Calculated properties

orthorhombic AgNa$_4$Cl$_5$ in #71, substitutional sulfur impurity at the chlorine site (SCl) (site 2 of 3), 1-in-15 replacement by GGA-PBE => lattice parameter along the a axis 4.020 Å, unit cell dimension b 5.654 Å, unit-cell parameter c 20.00 Å, average distance from the dopant site to its 6 nearest neighbors 2.783 Å, change in cell volume per atom 0.023 %
hexagonal zirconium(III) nitride (ZrN) in #194, at a (0001) biaxial strain of +0.8% by GGA-PBEsol => lattice parameter along the a axis 3.190 Å, unit-cell parameter c 5.421 Å